First-principles data

At the r²SCAN+D3(BJ) level, Ge substituting for S in cinnabar (HgS) [P3221] (1 in 12) shows a substitution energy of 2.25 eV.
According to DFT-LDA, a cadmium-on-gallium substitution (CdGa) (site 1 of 2) in Cu₁₁Ga₃ [Pm, no. 6] (1 in every 6 substituted) (remark: doubtful: it includes the strain energy of another functional's geometry) has a substitution energy of 0.83 eV.
According to r2SCAN meta-GGA, a lead-on-germanium substitution (PbGe) in CoTl₂GeO₆ [R3, no. 146] (1 in every 4 substituted) has a substitution energy of 2.84 eV.
According to HSE06 hybrid DFT, a silver-on-lead substitution (AgPb) (5-fold site) in Pb₃CdS₄ [Imm2, no. 44] (1 in every 9 substituted) (remark: doubtful: it includes the strain energy of another functional's geometry) has a substitution energy of 1.62 eV.
According to MACE-MPA-0 (machine-learned potential), a platinum-on-nickel substitution (PtNi) (14-fold site) in Ni₂Ge [P6₃/mmc, no. 194] (1 in every 24 substituted) has a substitution energy of -0.04 eV.
According to PET-OMat-S (machine-learned potential), a germanium-on-carbon substitution (GeC) (site 3 of 8) in Ti₃Si₅C₈ [Pm, no. 6] (1 in every 16 substituted) has a substitution energy of 3.20 eV.
According to HSE06+D3(BJ), I substituting for Se (site 2 of 4) in In5Ga3Se4S4 [P1] (1 in 8) (remark: doubtful: it includes the strain energy of another functional's geometry) has a substitution energy of 1.66 eV.
At the r2SCAN meta-GGA level, a phosphorus-on-arsenic substitution (PAs) in Cu₉SbAs₂S₁₂ [I-42m, no. 121] (1 in every 4 substituted) shows a substitution energy of -0.54 eV.
According to mBEEF, a platinum-on-palladium substitution (PtPd) in ZrPd₂O₆ [P-31m, no. 162] (1 in every 6 substituted) (remark: doubtful: it includes the strain energy of another functional's geometry) has a substitution energy of -0.06 eV.
According to r²SCAN+D3(BJ), Si substituting for As in AlAs [P42/mnm] (1 in 16) (remark: doubtful: it includes the strain energy of another functional's geometry) has a substitution energy of 2.50 eV.
According to r2SCAN meta-GGA, a lithium-on-copper substitution (LiCu) in AuCu₃ [P6₃/mmc, no. 194] (1 in every 18 substituted) has a substitution energy of -0.62 eV.
According to BEEF-vdW, a gallium-on-platinum substitution (GaPt) (next to 2 Mo, 6 Ni and 4 Pt) in MoPt₆Ni₅ [Cmmm, no. 65] (1 in every 18 substituted) (remark: doubtful: it includes the strain energy of another functional's geometry) has a substitution energy of -0.66 eV.
According to HSE06 hybrid DFT, a copper-on-palladium substitution (CuPd) (site 2 of 3) in Ba₂Pd₄As₃Bi [C222, no. 21] (1 in every 12 substituted) has a substitution energy of 0.62 eV.
At the r2SCAN meta-GGA level, a zinc-on-gallium substitution (ZnGa) (next to 8 Ga and 4 Mn) in Mn₂Ga₃ [P4/m, no. 83] (1 in every 18 substituted) shows a substitution energy of -0.18 eV.
According to DFT-LDA, a phosphorus-on-oxygen substitution (PO) (1-fold site) in Bi₂TiO₅ [Cmc2₁, no. 36] (1 in every 20 substituted) (remark: doubtful: it includes the strain energy of another functional's geometry) has a substitution energy of 6.31 eV.
At the r²SCAN+rVV10 level, a gallium-on-aluminum substitution (GaAl) in Ca₃Al₂P₄ [C2/c, no. 15] (1 in every 8 substituted) (remark: doubtful: it includes the strain energy of another functional's geometry) shows a substitution energy of 0.64 eV.